Calculated properties

With one-shot HSE06 on r2SCAN+rVV10 orbitals and geometries, we obtain for a t-Hf0.5Zr0.5O2 (001) slab in vacuum (P42/nmc, 6 cation layers) (indexed on a 3.6 × 3.6 × 5.2 Å cell, Hf and Zr in alternate planes, with 1 × (O replaced by NH) on each face per 26 Å² cell) (remark: not checked against measurements; the bare film is only metastable; it may have no barrier to the lower form; only metastable) a formation energy per NH replacing one O of the pristine slab, using NH3 and producing H2O (negative if favorable) of 0.999 eV.